Simulation summary

Task: estimate the hybrid DFT (HSE06) result for LiLa2AuO2Te2 (P-4m2).
Answer: calculated widest band gap in the vicinity of the Fermi level 2.015 eV and calculated gap between the highest occupied and lowest unoccupied levels 2.015 eV

Q: What does MACE-MPA-0 (machine-learned potential) give for Li(i)[0] in Ba2ZrSnO6 (Fm-3m) (40-atom cell, from the pure elements)?
A: The E_f is 0.70 eV.

Q: What does DFT (r2SCAN) give for Ge(Si)[0] (site 1 of 3) in ordered Sn0.5Ge0.25Si0.25 (Cm) (24-atom cell, from the pure elements)?
A: The E_f is -0.17 eV.

Task: estimate the hybrid DFT (HSE06) result for Ta2CoAl3 (10-10) (P6_3/mmc) (4.4 Å film).
Answer: total magnetic moment per atom 0.14 μB/atom

Task: estimate the DFT (r2SCAN) result for CoAu2Cu3Sn6 (P3m1).
Answer: near-Fermi-level density of states (DOS, window half-width ≈ 0.4 eV) 0.416 states/eV per atom

Q: What does DFT-LDA give for ordered Hg0.5Zn0.5Se (1 1 0) (I-42d) (6.3 Å film) (remark: doubtful: it includes the strain energy of another functional's geometry)?
A: The surface formation energy is 0.41 J m-2.

Task: estimate the DFT (r2SCAN) result for Sr2InSbO6 (C2/m).
Answer: a-axis lattice constant 9.904 Å, unit-cell edge length b 5.730 Å and c lattice constant 5.787 Å

Task: estimate the DFT (r2SCAN) result for Ti6Al2C (1 1 1) (Fm-3m) (18.9 Å film).
Answer: total magnetic moment per atom 0.40 μB/atom